{"formula": "K2Na2OICl", "sg": "I4mm, no. 107", "xc": "BLYP", "remark": "doubtful: it includes the strain energy of another functional's geometry", "enthalpy of mixing ΔH_mix from the I4/mmm end members K2Na2OI2 and K2Na2OCl2 [meV atom⁻¹]": 12.09}
{"formula": "K4Na4O2ICl3", "sg": "Amm2", "xc": "PBE0", "remark": "doubtful: it includes the strain energy of another functional's geometry", "enthalpy of mixing ΔH_mix from the I4/mmm end members K2Na2OI2 and K2Na2OCl2 [meV atom⁻¹]": 10.16}